- hydroxylated anatase TiO2(001), with 4.7 terminal OH per nm², Hf atom (in Cl3Hf; bonded to 3 Cl, and to 2 O of the surface) of the adsorbed product of the step O-H* + HfCl4 → O-HfCl3* + HCl, coverage 0.78 per nm²: r2SCAN on r2SCAN+rVV10 geometries (remark: the real surface's full reconstruction is left out; the product may have lower forms) Bader charge of Hf (ground state) 2.47 e, Bader charge of Hf (with the core hole, counting its charge) 2.53 e, adsorbate's gain of Bader electrons with the core hole (which overstates the charge transfer) 0.34
- clean monoclinic HfO2(-111) slab, surface Hf atom (bonded to 6 O, and to O of the adsorbate; 1.3 Å below the adsorbate-free surface's top heavy atom) beside intact adsorbed CO2, θ = 0.76 nm⁻²: r2SCAN on r2SCAN+rVV10 geometries Bader charge of Hf (ground state) 2.66 e, Bader charge of Hf (with the core hole, counting its charge) 2.79 e
- amorphous HfO2 between TiN(001) electrodes, Hf atom (bonded to 7 O at 2.07 to 2.38 Å and 1 N at 2.61 Å; 2.7 Å into the amorphous HfO2 from the electrode's outer plane) in a stack: r²SCAN (remark: one small model of the interface; the stack has a lower, rebuilt form) Bader charge of Hf (ground state) 2.67 e, gain of electrons on the atom with a core hole (in the bands within about 1 eV of the Fermi level) 0.42
- monoclinic HfZrO4 [Pc], vacancy–vacancy defect pair (Va_O–Va_O), polar orthorhombic polymorph, Hf/Zr ordered on alternate (001) planes, net charge +2, on O sites with coordination shells [2 Hf at 2.04–2.13 Å + 1 Zr at 2.17 Å] and [2 Hf at 2.12–2.24 Å + 2 Zr at 2.15–2.26 Å]: r²SCAN (remark: the vacancy's electrons may be shared out unevenly) Bader charge of Hf (one atom 1.3 Å from the defect's centre) 2.22 e, Bader charge of O (one atom 1.7 Å from the defect's centre) -1.37 e, Bader charge of O (one atom 1.8 Å from the defect's centre) -1.37 e, Bader charge of O (one atom 2.7 Å from the defect's centre) -1.32 e, Bader charge of O (one atom 2.9 Å from the defect's centre) -1.34 e, Bader charge of Zr (one atom 2.9 Å from the defect's centre) 2.55 e
- bare GaN(10-10) surface, Hf atom (in Cl3Hf; bonded to 3 Cl, and to 2 N and Ga of the surface) of the adsorbed product of the step HfCl4 → HfCl3* + Cl*, θ = 1.01 nm⁻²: r2SCAN on r2SCAN+rVV10 geometries (remark: the product may have lower forms) Bader charge of Hf (ground state) 2.36 e
- HfSiO4 [I41/amd], B on Si's site, charge -1, atom: Hf with 8 O at 2.11 to 2.38 Å, 2.8 Å from the defect: r²SCAN Bader charge of Hf (ground state) 2.73 e, change in the Bader charge of Hf (from the perfect crystal) -0.01 e
- W(001)/orthorhombic Hf0.5Zr0.5O2/W(001) stack with 6.0 extra O atoms per nm², Hf atom (bonded to 6 O at 2.01 to 2.15 Å; 3.1 Å into the orthorhombic Hf0.5Zr0.5O2 from the electrode's outer plane that the polarization points away from) in a stack: r²SCAN (remark: one small model of the interface; the stack has a lower, rebuilt form) Bader charge of Hf (ground state) 2.70 e, gain of electrons on the atom with a core hole (in the bands within about 1 eV of the Fermi level) 0.33
- single Hf adatom on a free-standing pristine 1H-WSe2 monolayer, at its final position after adsorption: r2SCAN+rVV10 Bader charge of Hf 0.93 e, Hirshfeld moment of Hf 2.14 μB, net spin moment 4 μB, shortest Hf-Se distance 2.56 Å, shortest Hf-W distance 3.35 Å